Calculated properties

Task: estimate the r²SCAN+SOC result for the (110) surface of D03 Ta3W [Fm-3m] (6.9 Å film).
Answer: computed band-gap energy 0.0 eV

Q: What does HSE give for Cr4Sn [I4/m, #87]?
A: The density of states within about 0.4 eV of the Fermi energy is 0.403 states/eV per atom.

Q: What does DFT-LDA give for Mo substituting for Cu in chalcopyrite CuGaTe2 [I-42d] (1 in 16)?
A: The computed energy gap between occupied and unoccupied states is 0.000 eV.

Q: What does GGA-PBEsol give for a (010)-oriented surface of ordered Mg0.5Cd0.5Te [Cm, #8] (11.4 Å film)?
A: The ionization potential is 5.5 eV.

Task: estimate the r²SCAN result for AlIn2Ga3PAs5 [R3].
Answer: formation energy per atom -0.4 eV per atom

Task: estimate the HISS result for BaPdO3 [P63mc, #186].
Answer: computed band-gap energy 4.3 eV

Task: estimate the SevenNet-l3i5 (machine-learned potential) result for Zn-site Mg (Mg_Zn) in Sc4AgZn2In [R-3m, #166] (1 in 8).
Answer: substitution energy E_sub 0.4 eV

Task: estimate the AM05 result for TiAl3 [I4/mmm, #139].
Answer: density of states within about 0.4 eV of the Fermi energy 0.386 states/eV per atom

Q: What does GGA-PBEsol give for Tl substituting for In in Ba3Pd7In2 [C2/m] (1 in 6)?
A: The lattice parameter along the a axis is 10.03 Å, the cell parameter along the b axis is 5.776 Å, the cell length c is 9.376 Å, the average distance from the impurity site to the 6 nearest atoms is 2.749 Å and the relative change in mean atomic volume is 0.277 %.

Task: estimate the DFT-LDA result for a (11-20)-oriented surface of MgZn2N2 [P-3m1, #164] (6.6 Å film).
Answer: E_vac − E_CBM 4.0 eV

Q: What does GGA-PBEsol give for neutral C on the N site (C_N) (site 2 of 2) in Nb8CN3 [P-3m1, #164] (48-atom cell, from the pure elements)?
A: The formation energy is 1.0 eV.

Q: What does SCAN give for ordered Sn0.4Ge0.6Se0.4Te0.6 [R3m, #160] (remark: doubtful: the gap is so narrow that the bands may be inverted)?
A: The hole conductivity effective mass (directional harmonic mean) is 0.291 m_0.

Task: estimate the rVV10 result for a 2D sheet of InGa5Se5S [Cm, #8] (1 layer).
Answer: computed minimum vertical band gap 1.712 eV

Q: What does r²SCAN give for Mn-site Ti (Ti_Mn) (next to 6 Mn and 8 V) in V2Mn3Al [P4/mmm, #123] (1 in 12) (remark: doubtful)?
A: The density of states within about 0.4 eV of the Fermi energy is 0.640 states/eV per atom, the spin polarisation near the Fermi level is -29.04 %, the M_tot per cell is 6.506 Bohr magnetons and the maximum spin magnetic moment on a single atom is 2.251 Bohr magnetons.

Q: What does r²SCAN give for bcc Ta?
A: The density of states within about 0.2 eV of the Fermi energy is 1.280 states/eV per atom and the mean carrier speed at the Fermi energy is 6.123 10⁵ m/s.

Q: What does HSE give for Co3RhAs4P4 [P1]?
A: The density ρ is 6.798 g/cm³, the nearest-neighbor distance averaged over all atoms is 2.247 Å, the lattice parameter along the a axis is 5.730 Å, the cell parameter along the b axis is 5.746 Å, the cell length c is 5.773 Å and the average nearest-neighbor distance around Rh (CN = 7) is 2.409 Å.

Q: What does HSE12s give for a neutral Au vacancy (site 2 of 7) in PdAu14In [Amm2] (32-atom cell)?
A: The density of states within about 0.4 eV of the Fermi energy is 0.218 states/eV per atom.

Task: estimate the HSE result for Ca2HgI4 [R-3m].
Answer: computed minimum vertical band gap 4.021 eV and hole conductivity effective mass (directional harmonic mean) 3.719 m_0

Task: estimate the DFT-LDA result for Ga-site Hg (Hg_Ga) in Cr3GaN [R-3m, #166] (1 in 7).
Answer: density of states within about 0.4 eV of the Fermi energy 1.124 states/eV per atom

Task: estimate the EAM (force field) result for the (001) surface of Ta5WMo6 [Immm] (20.3 Å film).
Answer: surface energy per unit area 2.2 J m⁻²

Q: What does LDA (VWN) give for In2Se [P-3m1, #164]?
A: The density of states within about 0.2 eV of the Fermi energy is 0.298 states/eV per atom and the mean carrier speed at the Fermi energy is 8.272 10⁵ m/s.

Q: What does r²SCAN give for Sb substituting for P (site 3 of 3) in In5AlP3As3 [P1] (1 in 6)?
A: The computed maximum bandgap in the neighbourhood of the Fermi energy is 0.638 eV and the computed energy gap between occupied and unoccupied states is 0.638 eV.

Q: What does HISS give for a (100)-oriented surface of FePt2Ni [I-4m2, #119] (3.7 Å film)?
A: The density of states within about 0.2 eV of the Fermi energy is 0.308 states/eV per atom and the maximum spin magnetic moment on a single atom is 3.574 Bohr magnetons.

Q: What does r²SCAN give for Ni-site Pb (Pb_Ni) in gamma′-Ni3Al (4.17% Pb)?
A: The density of states within about 0.4 eV of the Fermi energy is 0.617 states/eV per atom, the spin polarisation near the Fermi level is -37.58 %, the M_tot per cell is 4.053 Bohr magnetons and the maximum spin magnetic moment on a single atom is 0.378 Bohr magnetons.